First-principles data

| Crystal | Symmetry | System | Method | Remark | ¹⁷O principal hyperfine coupling constant (smallest in magnitude) [MHz] | ¹⁷O A-tensor eigenvalue of intermediate magnitude [MHz] | Largest-magnitude principal value of the ¹⁷O hyperfine tensor [MHz] | Core-polarisation term of the isotropic ¹⁷O HFCC [MHz] |
|---|---|---|---|---|---|---|---|---|
| alpha-Al2O3 | R-3c | Ge_Al–Zr_Al complex, charge +1, spin 1/2, about C3 symmetry, nucleus: O with 2 Al at 1.82 to 1.83 Å and 1 Zr at 2.08 Å, 2.34 Å from the atom with the most spin, mean of 3 alike | DFT-HSE06 | this charge is never the stable one | -53.2 | -53.5 | -112 | 15.5 |
| ZnO | - | Mg_Zn–Sn_Zn complex, charge +1, spin 1/2, about Cs symmetry, nucleus: O with 1 Sn at 2.03 Å and 3 Zn at 2.04 Å, 2.03 Å from the atom with the most spin | DFT-HSE06 | probably depends on the cell's size | -141 | -141 | -172 | 4.77 |
| monoclinic ZrO2 | P2_1/c | Ca_Zr–Ti_Zr complex, charge -1, spin 1/2, about C1 symmetry, nucleus: O with 1 Ti at 1.86 Å, 1 Zr at 2.14 Å and 1 Ca at 2.56 Å, 2.17 Å from the atom with the most spin | DFT-HSE06 | this charge is never the stable one | 10.7 | 12.7 | -176 | 55.0 |
| m-HfO2 | - | Nb_Hf–H_i complex, charge -1, spin 1/2, about C1 symmetry, nucleus: O with 2 Hf at 2.02 to 2.11 Å and 1 Nb at 2.08 Å, 2.08 Å from the atom with the most spin | DFT-HSE06 | - | -4.11 | 7.25 | 8.45 | 1.62 |